* GaAlTe2 [P-6m2]: vdW-DF2 volume 34.9 Å³/atom